With OFR2, we obtain for the (110) surface of Nb3Ni2 [I4/mmm] (4.5 Å film) a WF of 4.40 eV.